Calculated properties

We ran DFT-r2SCAN on a Ga atom (bonded to 4 O; 3.00 Å from the defect) at interstitial H (charge -1; as a hydroxyl; nearest metals Zn at 2.5 Å, Ga at 2.6 Å, In at 2.7 Å, Zn at 2.8 Å and Ga at 3.0 Å) in low-density a-InGaZnO₄ model with ρ = 5.53 g·cm⁻³ (remark: not checked against measurements; a learned potential made the glass; the structure isn't a minimum in HSE06; metals trap two of the electrons, and in HSE06 such forms are almost never as stable as charge +1; includes a lasting rearrangement of the glass; without the cell's charged background, about 0.2 eV higher per unit of positive charge; with the core hole its sign may differ) and found that its Ga 1s XPS binding energy shift (initial-state approximation) referenced to the mean of all Ga sites in the defect-free film is 0.16 eV and its initial-state contribution to the Ga 1s binding energy shift, referenced to the same atom with no defect present is 0.20 eV.